formula & space group & case & method & remark & result \\
\hline
ordered Mg0.5Zn0.5O & Cm & - & rigid-ion Morse (force field) & - & V/N 11.8 A^3/atom \\
Ti2Ru4AgAl3 & P4mm & - & GGA-PBEsol & - & mass density 8.069 g/cm³; average nearest-neighbour interatomic distance 2.585 Å; cell length a 3.039 Å; lattice constant c 15.35 Å; ⟨d_NN⟩ (Ag site, 14-fold coordination) 2.942 Å \\
Na2BiNbO6 & R3 & on the lattice of Na2TaNbO6 & vdW-DF-C09 & - & CBM effective mass 0.64 m₀ \\
beta-quartz-type ferric orthophosphate & - & - & r²SCAN & not the ground state & theoretical E_gap 1.97 eV \\
LuYO3 (lutetium yttrium oxide) & P3m1 & fixed LaYO3 cell & AM05 & - & theoretical E_gap 3.42 eV \\
ordered InAs0.75Sb0.25 & Amm2 & - & GGA-PBE & - & formation energy -0.20 eV/atom \\
YAl5N6 (yttrium aluminum nitride) & P3m1 & (11-20) biaxial strain, ε = +3% & LDA & doubtful & CBM effective mass 1.11 m₀ \\
Nb2As3 (niobium arsenide) & C2/m & fixed W2As3 cell & GGA-PBEsol & - & average nearest-neighbour interatomic distance 2.525 Å; d_avg (Nb site to first-shell neighbours) 2.756 Å \\